Calculated properties

Q: What does PBEsol give for germanium substituting for titanium (Ge(Ti)) in Rh₃Ti (No. 221) (1/8 substitution)?
A: The density of states within about 0.4 eV of the Fermi level is 0.856 states/eV per atom.

Q: What does HSE03 give for neutral antisite nickel on the copper sublattice (Ni(Cu)) (next to 4 Al, 6 Cu and 2 Ni) in Al₂Cu₅Ni (No. 123) (32-atom supercell)?
A: The density of states within about 0.4 eV of the Fermi level is 0.300 states/eV per atom.

Task: estimate the r²SCAN result for palladium substituting for rhodium (Pd(Rh)) (9-fold site) in Ga₆Rh₄Y (No. 187) (1/12 substitution).
Answer: density of states within about 0.4 eV of the Fermi level 0.367 states/eV per atom

Q: What does r²SCAN give for neutral antisite platinum on the molybdenum sublattice (Pt(Mo)) (site 1 of 4) in AgMo₉Pt₂ (No. 10) (24-atom supercell)?
A: The density of states within about 0.4 eV of the Fermi level is 0.731 states/eV per atom.